Calculated properties

According to r²SCAN, Heusler TiPd₂Al has a calculated band gap of 0.00 eV.
At the r²SCAN level, a slab model of the (100) surface of Pt₂Pd₂Sn intermetallic (t_film ≈ 9 Å, surface ∥ parent {100}_tet) shows a calculated band gap of 0.00 eV.
According to vdW-DF, Ir5Rh4 (I4/mmm) has a calculated band gap of 0.00 eV.
At the PBEsol level, CdSnP₂ chalcopyrite shows a calculated band gap of 0.36 eV. Experimentally, it has a band gap of 1.16 eV (300 K, reflectance spectra).